Within HISS, Ti on Al's site in wurtzite AlN [P63mc] (net spin 0 μB at charge +1 and 1 μB at charge 0) (remark: this method missed its lab check) is found to have a transition level above valence band (+1/0) of 3.68 eV and a transition level below conduction band (+1/0) of 2.94 eV. Within r²SCAN+rVV10, a 5-atom cobalt cluster on the bare (110) surface of rutile TiO2 (unreacted on the surface) (remark: this method missed its lab check; depends on the slab's thickness) is found to have an energy of the heaped or upright form less the flat-lying form of -0.12 eV. The metal atom (of those within 4 Å) whose 1s level changes most at an O vacancy (charge +2) in a-In–Ga–Zn–O with cation ratio In:Ga:Zn = 3:2:1 was studied in r²SCAN ΔSCF (remark: not checked against measurements; a learned potential made the glass; some sites aren't minima in HSE06; some sites include a lasting rearrangement of the glass), where its scatter (1σ) of the core-level In 3d binding-energy shift (over 18 sites where that is In) equals 0.17 eV. Within r²SCAN-D4/SMD//B3LYP-D4, the aqueous oxidation of the Si-Si bond of SiF3-SiH2BH3⁻ (a cluster model of boron-doped silicon) by H2O2 (3 more waters included explicitly, 1 mol dm⁻³ etchant, oxidation proceeds stepwise) (remark: this method missed its lab check; the change with temperature is unreliable) is found to have a log10 of the Eyring rate per bond in s⁻¹ (80 °C, 1 mol/L of etchant) of 4.1.